Calculated properties

surface-fluorinated (-111)-oriented monoclinic HfO2 (fluorine areal density 18.3 nm⁻²), Mo atom (bonded to O and 4 Cl, and to F of the surface) of intact adsorbed MoOCl4, adsorbed at an areal density of 0.76/nm² by r2SCAN on r2SCAN+rVV10 geometries (remark: the surface is metastable, as it has a lower form) → ground-state partial charge on Mo from Bader analysis 2.41 e, net Bader charge of the core-ionized molybdenum atom, core-hole charge included 2.06 e, extra electrons in the adsorbate's Bader volumes with the core hole relative to the ground state (overestimate of charge transfer) 0.06
TiSi2O6 in the amorphous state, reaction Si-O + NH3 → Si-NH2 + H-O of one molecule with one Si-O bond, attack on the Si of one SiO4 unit, at a 1.61 Å bond selected for a low-lying product, leaving O shared by 1 Si and 1 Ti at an angle of 159° by PBE0-D3(BJ) on r2SCAN+rVV10 geometries (remark: barely checked against measurements; a learned potential made the glass; other bonds change too; probably about 0.2 eV too low, to judge by coupled cluster on molecules; the search is unsure in glasses with a metal; the highest of 3 saddles; includes a lasting rearrangement of the glass) → transition state energy E_TS (referenced to the free gas and pristine glass) 0.04 eV
free-standing ML h-BN containing the Sb_B–H adatom complex by r2SCAN+rVV10 (remark: depends on the cell's size; not checked against measurements) → binding energy of the complex (isolated defects minus complex) for neutral pair from neutral constituents 1.84 eV
reaction [Hf(OH)6]²⁻ + C9H7NO ⇌ [Hf(C9H6NO)(OH)5]²⁻ + H2O in aqueous solution, ligand, in any protonation state: 8-hydroxyquinolinate by ωB97M-V/SMD//B3LYP-D4 with 12 explicit outer waters (remark: not checked against measurements, and ωB97M-V/SMD's mean absolute error on binding constants is 2.5 log units; a structure keeps a stray imaginary mode) → log_10 K (25 °C) 8.2, Δ_rG° at 25 °C -47.0 kJ/mol